Calculated properties

With PET-OMat-S (machine-learned potential), we obtain for orthorhombic PbSnSTe (Pmmn) (uniaxial strain ∥ [001]: -1.2%) a lowest optical phonon frequency at Γ (imaginary shown as negative) of -42.79 cm-1.
With Stillinger-Weber (force field), we obtain for trigonal CdHg$_2$S$_3$ (P3m1) a lowest optical phonon frequency at Γ (imaginary shown as negative) of 49.44 cm-1.
Calculations on rhombohedral Al$_2$AsSb (R3m) ([0001], [1$\bar{1}$00] shear strain component = +1.2%) with PET-OMat-S (machine-learned potential) yield a lowest optical phonon frequency at Γ (imaginary shown as negative) of 58.37 cm-1.
With PBEsol, we obtain for tetragonal ZrTa$_2$ (I4/mmm) (uniaxial strain ∥ [001]: +1.5%) a lowest optical phonon frequency at Γ (imaginary shown as negative) of 137.3 cm-1.